With r²SCAN, we obtain for BaLa4O6 in C2/m a least plasma energy over polarisations of 0.29 eV, a ratio of the second-greatest to the greatest of the three principal plasma energies of 0.93, a share of sunlight that a flat surface absorbs of 62 %, a transmittance of daylight through a film 10 nm thick of 86 %, a plasmonic quality −ε1/ε2 at 633 nm of 0.28 and a reflectance at 633 nm of 28 %.
Calculations on Sn2Ba3SbO9 in P-3m1, no. 164 with r²SCAN yield a least plasma energy over polarisations of 2.00 eV, a ratio of the second-greatest to the greatest of the three principal plasma energies of 1, a share of sunlight that a flat surface absorbs of 68 %, a transmittance of daylight through a film 200 nm thick of 39 %, a plasmonic quality −ε1/ε2 at 555 nm of 0.00 and a reflectance at 555 nm of 4 %.
Calculations on AlBiLaSr2O4 in P4/nmm, no. 129 with r²SCAN yield a least plasma energy over polarisations of 0.01 eV, a ratio of the second-greatest to the greatest of the three principal plasma energies of 1, a share of sunlight that a flat surface absorbs of 54 %, a transmittance of daylight through a film 10 nm thick of 94 %, a plasmonic quality −ε1/ε2 at 633 nm of 0.00 and a reflectance at 633 nm of 44 %.
Calculations on Li4Bi2O in I4/mmm with r²SCAN yield a least plasma energy over polarisations of 0.34 eV, a ratio of the second-greatest to the greatest of the three principal plasma energies of 1, a share of sunlight that a flat surface absorbs of 30 %, a transmittance of daylight through a film 10 nm thick of 76 %, a plasmonic quality −ε1/ε2 at 633 nm of 4.06 and a reflectance at 633 nm of 73 %.
With r²SCAN, we obtain for Sc3ZrTiN5 in R3m a least plasma energy over polarisations of 3.36 eV, a ratio of the second-greatest to the greatest of the three principal plasma energies of 1, a share of sunlight that a flat surface absorbs of 47 %, a transmittance of daylight through a film 200 nm thick of 4 %, a plasmonic quality −ε1/ε2 at 555 nm of 0.00 and a reflectance at 555 nm of 12 %.
With r²SCAN, we obtain for Mo2C8O2NCl4 in Amm2, no. 38 a least plasma energy over polarisations of 0.15 eV, a ratio of the second-greatest to the greatest of the three principal plasma energies of 0.31, a share of sunlight that a flat surface absorbs of 65 %, a transmittance of daylight through a film 10 nm thick of 82 %, a plasmonic quality −ε1/ε2 at 633 nm of 0.00 and a reflectance at 633 nm of 35 %.
Calculations on HgK in Pm-3m, no. 221 with r2SCAN+rVV10 yield a least plasma energy over polarisations of 5.31 eV, a ratio of the second-greatest to the greatest of the three principal plasma energies of 1, a share of sunlight that a flat surface absorbs of 23 % and a transmittance of daylight through a film 10 nm thick of 91 %.
With r²SCAN, we obtain for HfSc3N4 in Pm-3m, no. 221 a least plasma energy over polarisations of 5.09 eV, a ratio of the second-greatest to the greatest of the three principal plasma energies of 1, a share of sunlight that a flat surface absorbs of 47 %, a transmittance of daylight through a film 200 nm thick of 52 %, a plasmonic quality −ε1/ε2 at 555 nm of 0.00 and a reflectance at 555 nm of 8 %.